Simulation summary

Calculations on the (11-20) MgScS2 surface (space group R-3m, no. 166) (film 5.4 angstroms in thickness) with r2SCAN+rVV10 yield a workfunction of 2.95 eV.

Calculations on the (100) ordered SrS0.8Se0.2 surface (space group C2/m, no. 12) (film 6.1 angstroms in thickness) with HSEsol yield an electron affinity χ of 2.70 eV.